DFT results

- Mg$_{4}$Si$_{3}$GeN$_{8}$ (space group P1): PBEsol (remark: doubtful: it includes the strain energy of another functional's geometry) energy of mixing from MgGeN2 and MgSiN2 in the Pna21 structure 4.501 meV/atom
- Mg4SiGe3N8 (space group P1): PBE+D3 (remark: doubtful: it includes the strain energy of another functional's geometry) energy of mixing from MgGeN2 and MgSiN2 in the Pna21 structure 5.036 meV/atom